When Ca$_3$Hf$_3$Al$_2$C$_2$ (P$\bar{4}$m2) is calculated with PET-OMat-S (machine-learned potential), the energy of formation is -0.14 eV per atom.